Computed values

| Compound | Symmetry | Method | Atomic volume [Å³/atom] |
|---|---|---|---|
| rhombohedral Ba₂AuO₂I | R3̄m, no. 166 | HSE | 28.8 |
| monoclinic Na₃Ni₂AlO₆ | C2, no. 5 | r2SCAN+U | 9.7 |
| rhombohedral Mg₃TeSe₂ | R3m, no. 160 | HSEsol | 28.1 |
| monoclinic TiTeI | P2₁/m, no. 11 | r2SCAN+rVV10 | 30.0 |